DFT results

Task: estimate the r2SCAN meta-GGA result for K3TcC4N4O2 (P-1).
Answer: a-axis lattice constant 6.291 Å, unit cell dimension b 6.973 Å and unit cell dimension c 7.451 Å

Task: estimate the optPBE-vdW result for the barium lanthanum tin oxide Ba4LaSn3O12 (Im-3m).
Answer: D(E) averaged from about 0.4 eV below to about 0.4 eV above EF 0.619 states/eV per atom

Q: What does PBEsol+D3(BJ) give for a sheet of MgTe (R-3m) (1 layer)?
A: The ionization potential is 6.09 eV.

Task: estimate the HSE06 hybrid DFT result for substitutional Ru on the Nb site in niobium carbide Nb2C (P-3m1) (1 in 18).
Answer: substitutional energy 1.39 eV

Q: What does HSE06 hybrid DFT give for a neutral Pt vacancy (site 4 of 7) in Ru5Pt7 (Cm) (36-atom cell)?
A: The D(E) averaged from about 0.4 eV below to about 0.4 eV above EF is 0.729 states/eV per atom.

Task: estimate the DFT (PBEsol) result for the (101) surface plane of hafnium titanium indium carbide Hf2Ti4In2C (I4/mmm) (4.9 Å film).
Answer: WF 4.15 eV

Task: estimate the r2SCAN meta-GGA result for intermetallic Fe2Co3Pt5 (P4/mmm).
Answer: heat of formation -0.23 eV per atom

Q: What does PBEsol+SOC give for Be8PO7 (Cm) (close pair) (remark: doubtful: it includes the strain energy of another functional's geometry)?
A: The pair binding energy (negative = bound) is -4.590 eV.

Q: What does PET-OMAD-S (machine-learned potential) give for intermetallic Mg15Rh3CuHg2 (C2/m)?
A: The heat of formation is -0.21 eV per atom.

Task: estimate the DFT-LDA result for PdTl2Br4Cl2 (I4/mmm).
Answer: V/N 25.5 Å³ per atom

Q: What does r2SCAN+rVV10 give for substitutional Sn on the Pt site in L10 CoPt (1 in 16)?
A: The substitutional energy is 0.46 eV.

Task: estimate the DFT (PBEsol) result for substitutional Zr on the In site in chalcopyrite CuInTe2 (1 in 10).
Answer: substitutional energy 0.13 eV

Task: estimate the rev-vdW-DF2 result for a neutral Sn self-interstitial in intermetallic NiSn2 (Fm-3m) (24-atom cell) (remark: doubtful).
Answer: D(E) averaged from about 0.4 eV below to about 0.4 eV above EF 0.492 states/eV per atom

Q: What does DFT-LDA give for the (010) surface plane of calcium yttrium oxide CaYO4 (Cm) (5.6 Å film)?
A: The WF is 4.97 eV.

Q: What does r2SCAN meta-GGA give for Cr substituting for Cu (site 1 of 2) in La3Cu2BiO8 (P4mm) (1 in 4)?
A: The spin polarization near EF is 11.11 %, the total magnetic moment per cell is 4.271 Bohr magnetons and the maximum site-projected spin moment is 2.647 Bohr magnetons.

Task: estimate the r2SCAN meta-GGA result for the (11-20) surface of SrNiCuSi (P-6m2) (6.1 Å film).
Answer: surface energy γ 1.23 J/m^2